DFT results

Hf2ZrTaSi2 (Fmm2), (110) surface, 4.5 Å film | PBEsol | surface energy γ 2.29 J/m2
monoclinic Ag₂Pd₃Sn(010) (No. 12), thickness t = 8.3 Å | PET-OMAD-S (machine-learned potential) | surface energy γ 1.31 J/m2
tetragonal Al₅Ni₂Ti (No. 139) | rVV10 | D(E) averaged from about 0.4 eV below to about 0.4 eV above E_F 0.338 states/eV per atom
triclinic B₂ClF₉Ni₂ (No. 1), intermediate pair | HSE06 (remark: not the ground state; doubtful: it includes the strain energy of another functional's geometry) | pair binding energy (negative = bound) -0.214 eV
monoclinic Al₂Cu₂S₃Te (No. 5), Sb_Te, 1 of 4 replaced | r2SCAN+D3(BJ) | cell spin magnetic moment 1 Bohr magnetons | largest local magnetic moment (spin contribution) 0.199 Bohr magnetons
cubic Cs₂F₆IrK(110) (No. 225), thickness t = 9.6 Å | optPBE-vdW | VBM depth below vacuum 3.93 eV
Na4TiO4 (P-1), neutral O vacancy (site 3 of 4), 36-atom cell | HISS | computed largest spacing between adjacent energy levels near the Fermi level 3.551 eV | computed electronic gap between occupied and empty levels 2.392 eV
double perovskite AlO₆Sr₂Ta (No. 225), Ru_Ta, 1 of 4 replaced | PBEsol (remark: doubtful) | largest local magnetic moment (spin contribution) 1.584 Bohr magnetons
tetragonal Al₃Ir₂Mn(101) (No. 123), thickness t = 11.2 Å | SevenNet-l3i5 (machine-learned potential) | surface energy γ 1.88 J/m2
triclinic In₆Y₉Zr (No. 2), two solute atoms near each other | r2SCAN+SOC (remark: doubtful: it includes the strain energy of another functional's geometry) | pair binding energy (negative = bound) -0.407 eV
CsCl-type CaHg (Pm-3m) | PBEsol | D(E) averaged from about 0.4 eV below to about 0.4 eV above E_F 0.587 states/eV per atom
orthorhombic Fe₅Ni₂PdPt₂ (No. 47) | HSE06 (remark: doubtful: the cells may be in different spin or electronic states, so their differences needn't come from the stated change) | net magnetization 1.85 Bohr magnetons per atom
orthorhombic AsCoV(001) (No. 62), thickness t = 13.7 Å | PBEsol+DMFT | computed band gap 0.00 eV
rhombohedral AsTe₂Tl(112̄0) (No. 160), thickness t = 8.3 Å | BEEF-vdW | VBM depth below vacuum 4.82 eV
Fe2NiTe2 (Ibam), sheet, 1 layer | rVV10 | computed band gap 0.00 eV
monoclinic Ge₂KRb₃Zn₂ (No. 6) | HSE06 | computed largest spacing between adjacent energy levels near the Fermi level 0.790 eV | computed electronic gap between occupied and empty levels 0.790 eV